DFT results

* Ca2Al2O5 in Ima2: DFT-HSE06 (remark: doubtful: it includes the strain energy of another functional's geometry) energy of formation -3.1 eV/atom; vs experimental value: Ca2Al2O5 (phase not stated): formation enthalpy -707 kcal/mol (298 K)
* TaCu2 in I4/mmm: BEEF-vdW energy of formation 0.1 eV/atom